Calculated properties

a single Sb adatom at an A step (with a square microfacet) of Zn(0001) was studied in RPBE (remark: the same calculation in r2SCAN+rVV10 missed its lab check on barriers), where its upper-terrace diffusion barrier (hopping) equals 0.133 eV, its Ed for hopping along the lower side of the step edge equals 0.493 eV, its step-down diffusion barrier via the hopping mechanism, relative to the upper-edge site equals 0.084 eV, its Ehrlich–Schwoebel barrier for hopping (step-descent saddle energy minus terrace saddle energy) equals -0.049 eV, its exchange barrier for interlayer transport down the step, measured from the upper-edge site equals 0.084 eV and its Ehrlich–Schwoebel barrier for exchange (step-descent saddle energy minus terrace saddle energy) equals -0.049 eV.

a single Pt adatom at an A step (with a square microfacet) of Au(111) was studied in RPBE (remark: the same calculation in r2SCAN+rVV10 missed its lab check on barriers), where its upper-terrace diffusion barrier (hopping) equals 0.182 eV, its Ed for hopping along the lower side of the step edge equals 0.685 eV, its step-down diffusion barrier via the hopping mechanism, relative to the upper-edge site equals 0.550 eV, its Ehrlich–Schwoebel barrier for hopping (step-descent saddle energy minus terrace saddle energy) equals 0.249 eV, its exchange barrier for interlayer transport down the step, measured from the upper-edge site equals 0.000 eV and its Ehrlich–Schwoebel barrier for exchange (step-descent saddle energy minus terrace saddle energy) equals -0.301 eV.